Task: estimate the LAK result for Al3In3P4As2 (No. 8) (remark: doubtful: it includes the strain energy of another functional's geometry).
Answer: energy relative to the composition-weighted average of In3P2As and Al3P2As in their Cm forms 24.85 meV atom⁻¹